Task: estimate the mBEEF result for the (0 1 0) surface of monoclinic Ga3BNAs3 (Cm, monoclinic) (9.1 Å film).
Answer: electron affinity 4.4 eV